{"compound": "negatively charged NV center with a back tin atom in cubic SiC strained by (+2%, +0.6%, 0%)", "method": "r2SCAN energies of spin-polarised determinants", "zero-spin state above the triplet [eV]": 0.15}
{"compound": "NV⁻ in (+1, +1, +1)%-strained diamond", "method": "r2SCAN energies of spin-polarised determinants", "zero-spin state above the triplet [eV]": 0.28}
{"compound": "OV⁰ in 3C-SiC with back C at (−1, −1, +1)% strain", "method": "r2SCAN with broken-symmetry determinants", "zero-spin state above the triplet [eV]": 0.12}